DFT results

Calculations on ZnHg3S2Te2 (P3m1, no. 156) (ε_biax = -2.4% in the (0001) plane) with r²SCAN yield a strain normal to the (0001) plane of 1.807 %.

With r²SCAN, we obtain for Cd4Se2STe (P1) (P1 order with 60% unlike pairs) a volume of 29.5 Å³ per atom.

With rMS-RPBEl, we obtain for C14H14F2N2OZn (P-1) (remark: doubtful: it includes the strain energy of another functional's geometry) an energy of formation of -0.24 eV per atom.

With r2SCAN+SOC, we obtain for Mo4Ti3 (I4/mmm, no. 139) (under 5 GPa pressure) a density of states within about 0.2 eV of the Fermi level of 0.987 states/eV per atom.

With rVV10, we obtain for K4Na2SbBi (P-6m2, no. 187) (remark: doubtful: the gap is so narrow that the bands may be crossed or inverted) a calculated band gap of 0.08 eV.

Calculations on WSn3S2Se6 (P3m1) with HSE (remark: doubtful: it includes the strain energy of another functional's geometry) yield an energy of formation of -0.29 eV per atom.

With GGA-PBEsol, we obtain for AlAg2BaTe4 (I-42m, no. 121) a density of states within about 0.2 eV of the Fermi level of 0.365 states/eV per atom.

With GGA-PBEsol, we obtain for Pb3STeSe (C2/m, no. 12) (remark: doubtful) a hole mass (harmonic mean over directions) of 0.105 m_e.

Calculations on PdRu3Hf8 (P4/mmm, no. 123) with GGA-PBEsol yield an elastic constant C33 of 208.4 GPa, an elastic constant C44 of 78.84 GPa, a Poisson's ratio (Hill average) of 0.297, a longitudinal speed of sound in a polycrystal of 4.281 km/s, a transverse speed of sound in a polycrystal of 2.302 km/s and an elastic Debye temperature of 291.0 K.

With PET-OMAD-S (machine-learned potential), we obtain for Al10MgO16 (R3m, no. 160) (uniaxial [1-100] strain of +0.8%) an energy relative to the unstrained cell of 0.548 meV/atom and a uniaxial stress, positive in tension of 2.420 GPa.

With PET-OMat-S (machine-learned potential), we obtain for AlInGaScN4 (Pm, no. 6) a shear modulus (Hill average) of 67.80 GPa, a Young's modulus (Hill average) of 176.7 GPa, a Poisson's ratio (Hill average) of 0.303, a longitudinal speed of sound in a polycrystal of 6.969 km/s, a transverse speed of sound in a polycrystal of 3.705 km/s and an elastic Debye temperature of 522.4 K.

Calculations on CoTlCl3 (P6_3/mmc, no. 194) (ferromagnetic alignment) with GGA-PBEsol yield a largest spin moment on one atom of 2.400 μB, a density of states within about 0.4 eV of the Fermi level of 0.709 states/eV per atom and a spin polarisation near the Fermi level of -68.11 %.